Computed values

Crystal  System  Functional  Remark  Shift in the O K-edge absorption threshold with respect to the same atom without the defect [eV]  O K-edge XANES centroid shift (same atom, with defect minus without) [eV]
low-density a-InGaZnO$_4$ (ρ = 5.24 g/cm³)  O atom (neighbours Zn at 1.84 Å (which has 3 O), Ga at 1.86 Å (4 O), Zn at 1.90 Å (4 O); 3.05 Å from the defect) at an O vacancy (charge +2; the missing O was bonded to 2 Ga and 1 Zn; nearest metals Zn at 2.8 Å, Ga at 3.0 Å, Ga at 3.1 Å, Ga at 3.1 Å and Zn at 3.1 Å)  LAK with a full core hole on r2SCAN geometries  such values missed their lab check; a learned potential made the glass; includes a lasting rearrangement of the glass  -0.05  -0.04
amorphous indium zinc oxide with an atomic In:Zn ratio of 1:1  O atom (neighbours Zn at 1.96 Å (which has 4 O), In at 2.08 Å (6 O), In at 2.17 Å (5 O), Zn at 2.31 Å (5 O); 2.68 Å from the defect) at an O vacancy (charge 0; the missing O was bonded to 2 In and 1 Zn; nearest metals In at 1.7 Å, Zn at 1.7 Å, In at 1.8 Å, Zn at 3.4 Å and Zn at 3.5 Å)  LAK with a full core hole on r2SCAN geometries  such values missed their lab check; a learned potential made the glass  -0.26  -0.08
amorphous In-Ga-Zn oxide (In:Ga:Zn = 5:1:3)  O atom (of a hydroxyl; neighbours Zn at 2.03 Å (which has 4 O), In at 2.36 Å (6 O), In at 2.39 Å (6 O); H at 0.969 Å; 0.97 Å from the defect) at interstitial H (charge +1; as a hydroxyl; nearest metals Zn at 2.4 Å, In at 2.7 Å, Ga at 2.8 Å, In at 2.8 Å and Zn at 3.0 Å)  r2SCAN with a full core hole  such values missed their lab check; a learned potential made the glass  1.61  0.31
amorphous indium gallium oxide with an atomic In:Ga ratio of 1:1  O atom (of a hydroxyl; neighbours Ga at 1.94 Å (which has 5 O), In at 2.18 Å (6 O), In at 2.54 Å (6 O); H at 1.022 Å; 1.02 Å from the defect) at interstitial H (charge +1; as a hydroxyl; nearest metals Ga at 2.4 Å, Ga at 2.5 Å, In at 2.5 Å, In at 2.6 Å and Ga at 3.1 Å)  LAK with a full core hole on r2SCAN geometries  such values missed their lab check; a learned potential made the glass  1.91  1.25
amorphous In-Ga-Zn oxide (In:Ga:Zn = 1:1:2)  O atom (neighbours Zn at 1.98 Å (which has 3 O), In at 2.08 Å (6 O), In at 2.16 Å (6 O); 3.37 Å from the defect) at an O vacancy (charge 0; the missing O was bonded to 1 In and 2 Zn; nearest metals In at 1.8 Å, Zn at 1.8 Å, Zn at 2.2 Å, Zn at 2.8 Å and In at 3.4 Å)  r2SCAN with half a core hole  such values missed their lab check; a learned potential made the glass  -0.76  -0.07
amorphous indium zinc oxide with an atomic In:Zn ratio of 1:3  O atom (neighbours Zn at 1.96 Å (which has 4 O), In at 2.18 Å (6 O), In at 2.26 Å (6 O), In at 2.38 Å (6 O); 3.27 Å from the defect) at an O vacancy (charge 0; the missing O was bonded to 1 In and 3 Zn; nearest metals Zn at 1.8 Å, Zn at 1.8 Å, Zn at 1.8 Å, In at 2.2 Å and Zn at 3.1 Å)  r2SCAN with half a core hole  such values missed their lab check; a learned potential made the glass; includes a lasting rearrangement of the glass  -0.59  0.05
amorphous mixed oxide of indium, gallium and zinc in the atomic proportions 5:1:6  O atom (neighbours Ga at 1.91 Å (which has 3 O), Zn at 1.96 Å (4 O), Zn at 2.02 Å (4 O), Zn at 2.05 Å (4 O); 2.48 Å from the defect) at an O vacancy (charge 0; the missing O was bonded to 1 In, 1 Ga and 2 Zn; nearest metals Ga at 1.5 Å, In at 2.0 Å, Zn at 2.1 Å, Zn at 2.8 Å and Zn at 2.9 Å)  LAK with a full core hole on r2SCAN geometries  such values missed their lab check; a learned potential made the glass  0.19  0.27
amorphous mixed oxide of indium, gallium and zinc in the atomic proportions 1:3:2  O atom (neighbours Ga at 1.82 Å (which has 4 O), Zn at 1.94 Å (4 O), Zn at 1.98 Å (4 O); 2.89 Å from the defect) at an O vacancy (charge +2; the missing O was bonded to 3 Ga; nearest metals Ga at 2.3 Å, Ga at 2.6 Å, Ga at 2.8 Å, Ga at 2.8 Å and Zn at 2.9 Å)  LAK with a full core hole on r2SCAN geometries  such values missed their lab check; a learned potential made the glass  -0.02  -0.21